rhombohedral ordered InAs0.8Sb0.2 in No. 160, at 1.5 GPa by HSE06 hybrid DFT -> theoretical band gap 0.00 eV
Ti2MoSn in Cmcm by DFT-LDA -> theoretical band gap 0.00 eV
tetragonal ZrTiZn in No. 107 by MS2 -> theoretical band gap 0.00 eV
tetragonal Sc3Rh2Zn in No. 123 by HSE06 hybrid DFT -> theoretical band gap 0.00 eV
ZnS in I4/m by N12 -> theoretical band gap 2.53 eV; vs experimental value: ZnS (phase not stated): band gap 3.68 eV (bulk, approximate value)
Ba2LaTaO6 in C2/m, -3% biaxial strain in the (001) plane, other dimensions held by MN12-SX -> theoretical band gap 5.24 eV
orthorhombic HfWZr2C4 in No. 47 by DFT (PBEsol) -> theoretical band gap 0.00 eV
monoclinic Li2MgTiSe4 in No. 10 by r2SCAN+rVV10 -> theoretical band gap 0.17 eV